Q: What does r2SCAN+rVV10//rev-vdW-DF2 give for decomposition of adsorbed IrH(PF$_3$)$_4$ to adsorbed IrH(PF$_3$)$_3$ and adsorbed PF$_3$ on Ir(111) with 5.0 preadsorbed P atoms per nm² (surface cell area 1.61 nm²) (remark: the same calculation in rev-vdW-DF2 missed its lab check on clean surfaces' barriers; the surface itself rearranges; the layer rearranges into a higher form than its reference, and a lower one may exist)?
A: The reverse activation barrier from the separately adsorbed products is 2.32 eV.

Task: estimate the r2SCAN+rVV10//rev-vdW-DF2 result for the reaction SiH3Cl* → SiH2Cl* + H* on Co/Si-terminated CoSi(100) precovered with 1.3 iPr-amd per nm² (1.56 nm² cell, iPr-amd: N,N'-diisopropylacetamidinate) (remark: the same calculation in rev-vdW-DF2 missed its lab check on clean surfaces' barriers; the slab's lower magnetic state isn't used).
Answer: reverse activation barrier from the separately adsorbed products 0.70 eV and energy of the transition state relative to the gas-phase reactant -1.58 eV

Task: estimate the RPBE//rev-vdW-DF2 result for the dissociation of adsorbed Si$_3$H$_8$ into adsorbed SiH$_3$SiH$_2$ and SiH$_3$ on Si-terminated NbSi$_2$(10-12) with 6.5 preadsorbed Br atoms per nm² (surface cell area 1.53 nm²) (remark: the surface itself rearranges; the layer rearranges into a higher form than its reference, and a lower one may exist; an adsorbed state may be short-lived; only an estimate, as no saddle converged).
Answer: reverse activation barrier from the separately adsorbed products 2.87 eV

Q: What does r2SCAN+rVV10//rev-vdW-DF2 give for H$_2$* dissociation to 2 H* on Al$_3$Ti(110) (Al-terminated, 11.4 Cl/nm² precoverage) (surface cell area 1.4 nm²) (remark: the same calculation in rev-vdW-DF2 missed its lab check on clean surfaces' barriers; the surface itself rearranges; the layer rearranges into a lower form than its reference; an adsorbed state may be short-lived; the layer has a lower arrangement that the search missed; the barrier may be far too high, as the path may not begin at the reactant's lowest pose; may include a further rebuilding of the surface; a lower path may have been missed; DFT didn't follow the whole path)?
A: The reverse activation barrier from the separately adsorbed products is 1.38 eV.

Q: What does RPBE//rev-vdW-DF2 give for the CH$_3$CH$_2$OH* → CH$_3$CHOH* + H* step on an Ru(0001) slab with 3.1 Me-amd per nm² already adsorbed (1.59 nm² cell, Me-amd: N,N'-dimethylacetamidinate)?
A: The reverse activation barrier from the separately adsorbed products is 0.54 eV and the energy of the transition state relative to the gas-phase reactant is 2.43 eV.